Crystal & Symmetry & System & Method & Remark & Result \\
\hline
F/H-terminated GaN(10-10) (one F per surface Ga, one H per surface N) & - & etch step *GaF + *NH + HF(g) → *GaF-F + *NH-H (HF splitting its H-F bond over GaF and NH), cell area 0.99 nm² & transition-state theory on rev-vdW-DF2//r2SCAN+rVV10 & not checked against measurements & log10 of the reaction rate per free site in s⁻¹ from the gas phase at 1 Torr and 25 °C -17.4; log10 of the reaction rate per free site in s⁻¹ from the gas phase at 1 Torr and 250 °C -9.0; log10 of the reaction rate per free site in s⁻¹ from the gas phase at 1 Torr and 600 °C -4.4; log10 of the elementary-step rate constant in s⁻¹ from the adsorbed state at T = 25 °C -15.3; log10 of the elementary-step rate constant in s⁻¹ from the adsorbed state at T = 250 °C -3.5; log10 of the elementary-step rate constant in s⁻¹ from the adsorbed state at T = 600 °C 2.7 \\
clean β-Ga2O3 (010) surface & - & ordered monolayer of the carboxylic acid C9H18O2 (R-COOH → RCOO* + H*, R = octyl, H* on a surface anion), surface density 2.91 molecules per nm², 2 in each cell & rev-vdW-DF2 & not checked against measurements; the uncoated surface has a lower, rebuilt form & reaction energy per molecule relative to the uncoated surface and gas-phase molecules (negative = favorable) -3.08 eV; areal reaction energy ΔE/A (uncoated surface and gas as reference, ΔE < 0 favorable) -9.0 eV/nm² \\
rhombohedral yttrium oxide fluoride & No. 166 & Sc_Y & DD-RSH-CAM & this charge state isn't settled & nearest-neighbor Sc-O distance (charge state +4) 1.97 Å; displacement of Sc from the lattice site in charge state +4 0.58 Å; nearest-neighbor Sc-O distance (charge state +3) 2.06 Å; displacement of Sc from the lattice site in charge state +3 0.51 Å; nearest-neighbor Sc-O distance (charge state +2) 2.04 Å; displacement of Sc from the lattice site in charge state +2 0.40 Å \\
zinc-blende gallium monoarsenide & - & Ga_As–V_As pair, M_tot = 0 μ_B at q = +1, M_tot = 1 μ_B at q = 0, metastable state at q = 0 & DD-r2SCAN & from an extrapolated curve; such barriers missed their lab check, and real ones can be far lower & classical barrier to electron trapping by the defect in charge state +1, from configuration-coordinate curves 0.01 eV \\
(CH3)2NNH2(a) → CH3N(CH2)NH2(a) + H(a) on the Ir(111) surface with a preadsorbed chlorine density of 7.8 atoms/nm² & - & supercell area of 1.03 nm² & RPBE//rev-vdW-DF2 & the search may have missed a lower arrangement of the layer; any barrier to entering the layer is left out & transition-state energy relative to the gas-phase reactant 1.57 eV \\
amorphous SiO2 terminated with free OH groups at 1.4 per nm² & - & etch step (*O)2SiF2 + HF(g) + HF(g) → (*O)SiF3 + *OH + HF(g) (HF breaking the Si-O back bond, with a second HF as the proton's relay; once the site has reacted with 1 HF), Si center, neighbors before reaction F (1.58 Å), F (1.58 Å), O (1.59 Å) and O (1.61 Å), scission of the 1.59 Å bond, 1.45 nm² cell & transition-state theory on HSE06-D3(BJ)//r2SCAN+rVV10 & r2SCAN+rVV10 missed its lab check on barriers; one patch of a glass that a learned potential made; one site of one small amorphous model; other bonds change too; the surface is metastable, as it has a lower form & log10 of the elementary-step rate constant in s⁻¹ from the adsorbed state at T = 25 °C -10.6; log10 of the elementary-step rate constant in s⁻¹ from the adsorbed state at T = 250 °C -1.4; log10 of the elementary-step rate constant in s⁻¹ from the adsorbed state at T = 600 °C 3.4 \\
CH3O* → CH3* + O* on Al/Cu-terminated θ-CuAl2(101) & - & - & optB88-vdW//rev-vdW-DF2 & not checked against measurements & surface reaction energy ΔE, each adsorbate in its own cell -1.31 eV \\
wurtzite zinc monoxide & - & Ag_Zn–S_O pair, q = 0, S = 1/2, approximately C_3v symmetry & DD-PBE0 on HSE06 geometries & - & summed spin population Σρ(Ag) 0.35 electrons; summed spin population Σρ(O) 0.30 electrons; summed spin population Σρ(S) 0.32 electrons; summed spin population Σρ(Zn) 0.03 electrons \\
MoOCl4* dissociation into MoOCl3* and Cl* on Si-terminated Mo3Si(110) with 5.2 preadsorbed I atoms per nm² & - & supercell area of 1.35 nm² & harmonic transition-state theory on optB88-vdW//rev-vdW-DF2 & the same calculation in rev-vdW-DF2 missed its lab check on clean surfaces' barriers; only an estimate, as no saddle converged; may be too fast, as any rise to the separated fragments isn't counted & log₁₀ of the forward rate constant kf (s⁻¹) at 200 °C 7.1; log₁₀ of the forward rate constant kf (s⁻¹) at 300 °C 8.1; log₁₀ of the forward rate constant kf (s⁻¹) at 400 °C 8.8 \\
bare Al(111) slab & - & C atom (bonded to 3 H and N; C-N 1.45 Å; one of 4 alike) of intact adsorbed Sn(NMe2)4, surface coverage 0.91 nm⁻² & PBEsol ΔSCF on r2SCAN+rVV10 geometries & its lab check passed, but had no case like this; partly dissociated, with a bond stretched by over 18%; at best metastable, as a reacted form is lower; the hole is probably overscreened in this small cell; a charge-transfer final state, so the main line may lie higher & binding energy of the C 1s photoemission line (zero at the Fermi level, calibrated using one measured line) 285.71 eV \\
atomic Rh adsorbed on Al/Rh-terminated RhAl(110) precovered with 7.9 P per nm² & - & 1.01 nm² cell & rev-vdW-DF2 & the surface itself rearranges; the layer has a lower arrangement that the search missed; the search may have missed a lower arrangement of the layer & net Bader charge of the adsorbate -0.43 e; adsorption-induced work function shift Δφ -0.01 eV; top harmonic vibrational frequency of the adsorbed species 179 cm⁻¹ \\
amorphous Al2O3 with 7.2 F per nm² & - & C atom (bonded to 2 H, C and Ga; one of 2 alike) of intact adsorbed GaEt3, coverage 0.90 per nm² & PBEsol ΔSCF on r2SCAN+rVV10 geometries & its lab check passed, but had no case like this; one small patch, and a learned potential made the glass; the surface is metastable, as it has a lower form; a bond of the surface opens & C 1s BE (vs. E_vac of the adsorbate-free surface, one-point calibration to experiment) 289.96 eV \\
V_O defect in the interface region of a-HfO2 on a-SiO2, interface model 2 & - & 2.6 Å into the amorphous HfO2 from interface 1, total charge 0, reaction: the O vacancy + H2 → 2 H on its cations & r²SCAN & one path at one site in one model; not checked against measurements & energy of the initial state with respect to the neutral site plus free H2 0.61 eV; saddle-point energy relative to the neutral site and H2 at infinite separation 1.23 eV \\
a-SiO_x with x = 1.5 (simulation cell: Si44O66) & - & reaction Si-Si + H2 → Si-H + H-Si of one molecule with one Si-Si bond, one scissile bond of 2.36 Å chosen for a low-energy transition state, 2 O and 2 Si around the attacked Si, 2 O and 2 Si around the leaving Si at 97°, 115° and 117° to the scissile bond & r2SCAN on r2SCAN+rVV10 geometries & not checked against measurements; the glass is a bond-switching model & reactant complex energy with respect to the isolated molecule and the empty glass 0.42 eV \\
Sn at the Ru(0001)/Si-terminated 3C-SiC(111) coincidence interface & - & solute coverage 1 atom per 0.76 nm², 4:3 coincidence cell, 30° rotation, SiC strained 1.4% and 1.4% & RPBE & the same calculation in r2SCAN missed its lab check; an idealized interface, with no sites tried inside the SiC; includes a transfer of charge that parted faces wouldn't have & Rice-Wang change in work of separation per solute atom, solute on the SiC fracture surface (negative if embrittling) -1.61 eV \\
bare Cu(111) slab & - & C atom (in CH3; bonded to 3 H, and to 3 Cu of the surface) of the adsorbed product of the step NMe2* → NMe* + CH3* (earlier: NMe2 is adsorbed alone), surface coverage 1.14 nm⁻² & RPBE ΔSCF on r2SCAN+rVV10 geometries & not checked against measurements; the product may have lower forms & core-level C 1s binding-energy shift (relative to C bonded to 3 H and N in gaseous HNMe2, after adding the adsorbate-free surface's work function) -2.96 eV \\